Compound; Symmetry; System; Functional; Remark; Result
monoclinic ZrO2; -; N–Sr defect pair (N_{O}–Sr_{Zr}), charge +2, spin 1/2, on the O site with 3 Zr at a mean 2.09 Å, about C1 symmetry, nucleus: O with 1 N at 1.36 Å and 3 Zr at 2.26 to 2.42 Å, 1.36 Å from the atom with the most spin; r²SCAN on HSE06 geometries; in a test radical the isotropic part was over 25% off the all-electron value; "isotropic hyperfine interaction with the oxygen-17 nucleus -21.1 MHz; ¹⁷O anisotropic HFCC A_aniso (A∥ = A_iso + 2A_aniso) -22.2 MHz"
orthorhombic HfO2; Pca21; La–Si defect pair (La_{Hf}–Si_{Hf}), charge 0, spin 1/2, about C1 symmetry, nucleus: O with 1 O at 2.09 Å and 3 Hf at 2.14 to 2.23 Å, with the most spin; DFT-HSE06; "a lower, rearranged state exists; the electron may be partly the host's own"; "isotropic hyperfine interaction with the oxygen-17 nucleus -73.6 MHz; ¹⁷O anisotropic HFCC A_aniso (A∥ = A_iso + 2A_aniso) -101 MHz; ¹⁷O quadrupole coupling constant -10.3 MHz; EFG asymmetry (Vxx − Vyy)/Vzz 0.22; atomic spin population (Voronoi partitioning) 0.635 electrons; atomic s spin population ρs (PAW sphere) 0.013 electrons"
ordered Hf0.5Zr0.5O2; Pc; Ga–H defect pair (Ga_{Hf}–H_{i}), polar orthorhombic phase, Hf and Zr in alternate (001) planes, charge -1, spin 1/2, about C1 symmetry, nucleus: O with 1 Ga at 1.99 Å, 2 Zr at 2.17 to 2.21 Å and 1 Hf at 2.23 Å, 1.99 Å from the atom with the most spin; DFT-HSE06; this charge is never the stable one; "isotropic hyperfine interaction with the oxygen-17 nucleus -70.4 MHz; ¹⁷O anisotropic HFCC A_aniso (A∥ = A_iso + 2A_aniso) -8.69 MHz; atomic spin population (Voronoi partitioning) 0.061 electrons; atomic s spin population ρs (PAW sphere) 0.008 electrons; p-orbital spin population in the atom's PAW sphere 0.042 electrons"
α-Al2O3; R-3c; Ca on Al's site next to Zr on Al's site, charge +2, spin 1, about C1 symmetry, nucleus: O with 3 Al at 1.86 to 1.93 Å, 1 Ca at 2.14 Å and 1 O at 2.14 Å, 2.14 Å from the atom with the most spin; DFT-HSE06; -; "isotropic hyperfine interaction with the oxygen-17 nucleus -33.4 MHz; ¹⁷O anisotropic HFCC A_aniso (A∥ = A_iso + 2A_aniso) -34.1 MHz; ¹⁷O quadrupole coupling constant -6.28 MHz; EFG asymmetry (Vxx − Vyy)/Vzz 0.27; atomic spin population (Voronoi partitioning) 0.407 electrons; atomic s spin population ρs (PAW sphere) 0.011 electrons"